{"compound": "ordered Hf₀.₅Zr₀.₅O₂", "space_group": "Pc", "system": "vacancy–Y defect pair (V_O–Y_Hf), polar orthorhombic phase, Hf and Zr in alternate (001) planes, charge 0, spin 1/2, on the O site with 2 Hf and 1 Zr at a mean 2.11 Å, about C1 symmetry, nucleus: Hf with 6 O at 2.02 to 2.22 Å, 3.6 Å from the atom with the most spin", "method": "DD-PBE0 on HSE06 geometries", "Voronoi atomic spin population ρ [electrons]": 0.144}
{"compound": "(001)-oriented polar orthorhombic Hf₀.₅Zr₀.₅O₂ (space group Pca2_1) between short-circuited (110)-oriented niobium electrodes", "system": "8 cation planes thick, ordered alloy, bcc Nb strained to fit the film, abrupt single-domain model, polarization counted from cubic fluorite, polarized from bottom to top, with one O moved from the film's outermost layer into the electrode at the top interface, one per 79 Å², neutral cell", "method": "RPBE on r²SCAN+rVV10 geometries", "remark": "the same calculation in r2SCAN+rVV10 missed its lab check", "ΔE for O transfer (film → electrode) [eV]": 0.93}